Calculated properties

[transition-state theory on rev-vdW-DF2//r2SCAN+rVV10] clean tungsten (110) surface, reaction WOCl4 → WOCl3* + Cl* at a full inhibitor layer of butanethiol (bound by BuSH → C4H9* + S* + ½ H2; 2.7 per nm²), 1.48 nm² slab cell, gas phase at 10 Pa (remark: not checked against measurements; an unconfirmed saddle; each molecule is taken to wait as the bound ion; the adsorbed precursor is ionized, so this holds only at about one per cell; the inhibitors move aside, over an unknown barrier; the product can fall back, so it assumes a further step that takes 1 s; the top may be a constrained point on the way into the layer; with estimated vibrations): log10 of the net rate per site in s⁻¹ at 250 °C, for this reaction in the absence of competing ones = 4.0, log10 of the net rate per site in s⁻¹ at 400 °C, for this reaction in the absence of competing ones = 1.2, log10 of the net rate per site in s⁻¹ at 550 °C, for this reaction in the absence of competing ones = -1.5
[transition-state theory on rev-vdW-DF2//r2SCAN+rVV10] amorphous Si₃N₄ with 4.3×10¹⁴ cm⁻² NH₂ and 4.3×10¹⁴ cm⁻² NH, reaction N-H* + MoO2Cl2 → N-MoO2Cl* + HCl at a full inhibitor layer of benzenethiol (bound by PhSH + NH2* → C6H5S* + NH3; 3.4 per nm²), less one molecule per cell,, 1.16 nm² slab cell, gas phase at 10 Pa (remark: not checked against measurements; its edge-sharing tetrahedra may be unusually reactive; one patch of a glass that a learned potential made; other bonds change too; the slab has a lower form; with estimated vibrations): log10 of the net rate per site in s⁻¹ at 250 °C, for this reaction in the absence of competing ones = -3.4, log10 of the net rate per site in s⁻¹ at 400 °C, for this reaction in the absence of competing ones = -2.7, log10 of the net rate per site in s⁻¹ at 550 °C, for this reaction in the absence of competing ones = -2.2
[transition-state theory on optB88-vdW//r2SCAN+rVV10] methylated amorphous SiO₂ with 2.8 × 10¹⁴ Si-CH₃/cm² and 1.4 × 10¹⁴ OH/cm² (SiOCH model), reaction RuCpEt(CO)2 → Ru(C5H5)Et(CO)* + CO (RuCpEt(CO)2 = dicarbonyl(cyclopentadienyl)(ethyl)ruthenium) at a full inhibitor layer of (dimethylamino)trimethylsilane (bound by SiMe3(NMe2) + H* → SiC3H9* + C2H7N; 0.7 per nm²), 1.45 nm² slab cell, gas phase at 10 Pa (remark: not checked against measurements; an unconfirmed saddle; one patch of a glass that a learned potential made; the separated products may be too high; the slab may have a lower form; with estimated vibrations): log10 of the net rate per site in s⁻¹ at 150 °C, for this reaction in the absence of competing ones = -19.2, log10 of the net rate per site in s⁻¹ at 250 °C, for this reaction in the absence of competing ones = -15.8, log10 of the net rate per site in s⁻¹ at 350 °C, for this reaction in the absence of competing ones = -13.5
[transition-state theory on rev-vdW-DF2//r2SCAN+rVV10] model native oxide of Cu: Cu₂O(100), bridging OH coverage 5.6 per nm², reaction O-H* + Mo(MeCp)(CO)2(NO) → O-Mo(CO)2(NO)* + MeCpH (Mo(MeCp)(CO)2(NO) = dicarbonyl(methylcyclopentadienyl)(nitrosyl)molybdenum), 1.43 nm² slab cell, gas phase at 10 Pa (remark: this method missed its lab check on sticking probabilities): log10 of the net rate per site in s⁻¹ at 150 °C, for this reaction in the absence of competing ones = -8.2, log10 of the net rate per site in s⁻¹ at 250 °C, for this reaction in the absence of competing ones = -7.0, log10 of the net rate per site in s⁻¹ at 350 °C, for this reaction in the absence of competing ones = -6.1, log10 of the net rate per site in s⁻¹ at 450 °C, for this reaction in the absence of competing ones = -5.5
[transition-state theory on rev-vdW-DF2//r2SCAN+rVV10] clean ruthenium (0001) surface, reaction [C4H7O2]* + HfCl4 → Cl* + [C4H7O2]HfCl3* at a full inhibitor layer of butanoic acid (bound by nPrCOOH → C4H7O2* + ½ H2; 6.3 per nm²), less one molecule per cell,, 1.57 nm² slab cell, gas phase at 10 Pa (remark: not checked against measurements; from a constrained structure, not a true saddle; the product can fall back, so it assumes a further step that takes 1 s; the top may be a constrained point on the way into the layer; with estimated vibrations): log10 of the net rate per site in s⁻¹ at 150 °C, for this reaction in the absence of competing ones = -20.2, log10 of the net rate per site in s⁻¹ at 250 °C, for this reaction in the absence of competing ones = -18.1, log10 of the net rate per site in s⁻¹ at 350 °C, for this reaction in the absence of competing ones = -17.3
[transition-state theory on ωB97M-V//r2SCAN+rVV10] amorphous HfO₂ with 6.7 OH per 100 Å² of surface, reaction O-H* + HfCl4 → O-HfCl3* + HCl, 1.19 nm² slab cell, gas phase at 10 Pa (remark: r2SCAN+rVV10 missed its lab check on sticking probabilities; one patch of a glass that a learned potential made): log10 of the net rate per site in s⁻¹ at 150 °C, for this reaction in the absence of competing ones = -3.0, log10 of the net rate per site in s⁻¹ at 250 °C, for this reaction in the absence of competing ones = 0.0, log10 of the net rate per site in s⁻¹ at 350 °C, for this reaction in the absence of competing ones = 2.0, log10 of the net rate per site in s⁻¹ at 450 °C, for this reaction in the absence of competing ones = 3.3
[transition-state theory on r2SCAN+rVV10] clean TiN(100), reaction [C6H6N]* + RuCp2 → C5H5* + [C6H6N]Ru(C5H5) (RuCp2 = bis(cyclopentadienyl)ruthenium) at a full inhibitor layer of aniline (bound by aniline → C6H6N* + ½ H2; 4.5 per nm²), 1.78 nm² slab cell, gas phase at 10 Pa (remark: not checked against measurements; from a constrained structure, not a true saddle; its electronic state is in doubt; the final products' energy is unknown; with estimated vibrations): log10 of the net rate per site in s⁻¹ at 150 °C, for this reaction in the absence of competing ones = -50.2, log10 of the net rate per site in s⁻¹ at 250 °C, for this reaction in the absence of competing ones = -40.6, log10 of the net rate per site in s⁻¹ at 350 °C, for this reaction in the absence of competing ones = -34.0
[transition-state theory on r2SCAN+rVV10] clean molybdenum (110) surface, reaction RuO4 → Ru* + O* + O* + O* + O*, 1.12 nm² slab cell, gas phase at 10 Pa (remark: this method missed its lab check on sticking probabilities): log10 of the net rate per site in s⁻¹ at 150 °C, for this reaction in the absence of competing ones = -19.9, log10 of the net rate per site in s⁻¹ at 250 °C, for this reaction in the absence of competing ones = -13.4, log10 of the net rate per site in s⁻¹ at 350 °C, for this reaction in the absence of competing ones = -9.1, log10 of the net rate per site in s⁻¹ at 450 °C, for this reaction in the absence of competing ones = -5.9
[transition-state theory on rev-vdW-DF2//r2SCAN+rVV10] clean copper (111) surface, reaction HfCp(NMe2)3 → C11H22HfN3* + H* (by C-H scission; HfCp(NMe2)3 = (cyclopentadienyl)tris(dimethylamido)hafnium) at a full inhibitor layer of iodoethane (bound by EtI → C2H5* + I*; 2.7 per nm²), less one molecule per cell,, 1.48 nm² slab cell, gas phase at 10 Pa (remark: not checked against measurements; a product has no bond to the surface, and might desorb; assumes that the H is carried off; with estimated vibrations): log10 of the net rate per site in s⁻¹ at 150 °C, for this reaction in the absence of competing ones = 1.2, log10 of the net rate per site in s⁻¹ at 250 °C, for this reaction in the absence of competing ones = 0.5, log10 of the net rate per site in s⁻¹ at 350 °C, for this reaction in the absence of competing ones = 0.0
[transition-state theory on optB88-vdW//r2SCAN+rVV10] amorphous Al2O3 with 7.2 OH per nm², reaction O-H* + Mo(MeCp)(CO)2(NO) → O-Mo(CO)2(NO)* + MeCpH (Mo(MeCp)(CO)2(NO) = dicarbonyl(methylcyclopentadienyl)(nitrosyl)molybdenum) at a full inhibitor layer of aniline (bound by aniline + OH* → C6H6N* + H2O; 4.5 per nm²), 1.11 nm² cell, gas at 10 Pa (remark: not checked against measurements; from a constrained structure, not a true saddle; one patch of a glass that a learned potential made; the final products' energy is unknown; the slab has a lower form; with estimated vibrations): log10 of the net rate per site in s⁻¹ at 150 °C, for this reaction in the absence of competing ones = -85.1, log10 of the net rate per site in s⁻¹ at 250 °C, for this reaction in the absence of competing ones = -69.2, log10 of the net rate per site in s⁻¹ at 350 °C, for this reaction in the absence of competing ones = -58.5
[transition-state theory on r2SCAN+rVV10] Si(100)-2×1 fully covered by H–Si–Si–NH₂ dimers with the same orientation along the row, reaction C4H9S* → C4H8 + SH* at a full inhibitor layer of butanethiol (bound by BuSH + NH2* → C4H9S* + NH3; 3.4 per nm²), slab cell with a surface area of 1.18 nm² (remark: this method missed its lab check on layers' densities and losses): log10 of the net rate per site in s⁻¹ at 150 °C, for this reaction in the absence of competing ones = -14.4, log10 of the net rate per site in s⁻¹ at 250 °C, for this reaction in the absence of competing ones = -8.9, log10 of the net rate per site in s⁻¹ at 350 °C, for this reaction in the absence of competing ones = -5.1, log10 of the net rate per site in s⁻¹ at 450 °C, for this reaction in the absence of competing ones = -2.3
[transition-state theory on optB88-vdW//r2SCAN+rVV10] monoclinic ZrO₂(1̄11), hydroxylated (4.5 bridging OH per nm²), reaction O-H* + Ru(EtCp)(NC4H4) → O-Ru(EtCp)* + pyrrole (Ru(EtCp)(NC4H4) = (ethylcyclopentadienyl)(pyrrolyl)ruthenium), 1.33 nm² slab cell, gas phase at 10 Pa (remark: r2SCAN+rVV10 missed its lab check on sticking probabilities; a higher saddle may lie on the way; a lower path may exist): log10 of the net rate per site in s⁻¹ at 150 °C, for this reaction in the absence of competing ones = -2.5, log10 of the net rate per site in s⁻¹ at 250 °C, for this reaction in the absence of competing ones = 0.6, log10 of the net rate per site in s⁻¹ at 350 °C, for this reaction in the absence of competing ones = 1.1, log10 of the net rate per site in s⁻¹ at 450 °C, for this reaction in the absence of competing ones = 0.9